Simulation summary

r2SCAN predicts that Ga2AlAs3 (space group C222) has a calculated energy gap of 1.41 eV.
HSE06 predicts that Cs2LaBiTe4 (space group P2/m) has a calculated energy gap of 1.94 eV.